First-principles data

With DD-RSH-CAM, we obtain for a silver dopant on an aluminum site (AgAl) in tetragonal Al2SbAs in P-4m2, #115 (atomically ordered alloy) a nearest-neighbour distance dNN of Ag (neighbour: As), charge 0 of 2.57 Å, a distance of the Ag atom from the lattice site, charge 0 of 0.14 Å, a nearest-neighbour distance dNN of Ag (neighbour: As), charge -1 of 2.57 Å, a distance of the Ag atom from the lattice site, charge -1 of 0.14 Å, a nearest-neighbour distance dNN of Ag (neighbour: As), charge -2 of 2.57 Å and a distance of the Ag atom from the lattice site, charge -2 of 0.15 Å.